DFT results

Mn3Al2Nb in P4/mmm, cell parameters taken from HfAl2Mn3 by r2SCAN meta-GGA => average nearest-neighbor distance ⟨dNN⟩ 2.704 Å, avg. NN distance at the Nb site (14 neighbors) 2.903 Å
1T-TiS2 in P-3m1, +2.25% [11-20]/[1-100] shear strain by DFT-LDA => D(E) averaged from about 0.2 eV below to about 0.2 eV above EF 0.184 states/eV per atom, ⟨vF⟩ 2.877 10⁵ m/s
Pb2Sn2Se3Te in Pmmm by HSE06 hybrid DFT => calculated band gap 0.00 eV
AlBiSe3 in R3m by rVV10 => frequency of the lowest Γ-point optical mode (negative values denote imaginary frequencies) 45.30 cm^-1
As5P3 in P3m1, uniaxial strain ∥ [11-20]: +3% by N12 => calculated band gap 0.00 eV
MnZrCa2O6 in Fm-3m by r2SCAN meta-GGA (remark: not the ground state) => average volume per atom 11.9 Å^3/atom
LiCdPSe4 in I-4 by r2SCAN meta-GGA => frequency of the lowest Γ-point optical mode (negative values denote imaginary frequencies) 38.37 cm^-1, ε∞ (isotropic average) 5.154, mean long-wavelength refractive index 2.270, refractive index difference ne − no 0.012
Ni3Al2Si in P4/mmm by r2SCAN meta-GGA (remark: without LO-TO splitting) => maximum zone-center phonon frequency (no LO-TO splitting) 363 cm^-1